Within r2SCAN, a (110) film of CoFe (about 10 Å thick, with Pd for the outermost Fe) is found to have a magnetic moment per atom of 1.85 Bohr magnetons per atom.
Within PBEsol, the PdNi(100) surface (C2/m, no. 12) (12.8 Å slab) is found to have a magnetic moment per atom of 0.55 Bohr magnetons per atom.
A sheet of MnPSe3 (R-3) (2 layers) was studied in r2SCAN+rVV10 (remark: not the ground state), where its magnetic moment per atom equals 1.00 Bohr magnetons per atom.
Within PBE, Ta3CoW2Mo3 (R3, no. 146) is found to have a magnetic moment per atom of 0.17 Bohr magnetons per atom.